DFT results

tetragonal ZrSiO4 (space group I41/amd) by HSE06@PBE → theoretical smallest direct gap 7.035 eV
trigonal Zn3S2Se (space group P3m1), (0001) plane strained biaxially by +2.4% by PBEsol+D3 → theoretical smallest direct gap 1.267 eV